Within GAM, a neutral Ge antisite on the I site (next to 1 Ge and 2 Sr) in a sheet of SrGe$_2$I$_6$ (27-atom simulation cell) is found to have a net spin moment of the cell of 3 μB and a largest spin moment on one atom of 0.817 μB.
Within r2SCAN, a Ti$_4$CP$_2$N(11$\bar{2}$0) slab in P$\bar{3}$m1 (slab thickness = 6.3 Å) is found to have a calculated band gap of 0.00 eV.
Within HSE06, a wurtzite LiBr(10$\bar{1}$0) slab in P6$_3$mc (slab thickness = 14.3 Å) is found to have a calculated band gap of 6.02 eV. Experimentally, bulk LiBr (NaCl structure, Fm-3m) has a band gap of 7.6 eV.
MgSc$_2$Se$_4$ in P$\bar{4}$2m was studied in PBEsol, where its volume equals 28.3 Å³ per atom.